Calculated properties

DFT-HSE06 gives ordered LaFeSi1.25Ge0.75 [Cm, No. 8] (remark: doubtful: it includes the strain energy of another functional's geometry) an energy of mixing from LaFeSi2 and LaFeGe2 in the P21/m structure of -14.95 meV/atom. SevenNet-0 (machine-learned potential) gives ordered LaFeSi0.5Ge1.5 [Pm, No. 6] an energy of mixing from LaFeSi2 and LaFeGe2 in the P21/m structure of -27.09 meV/atom.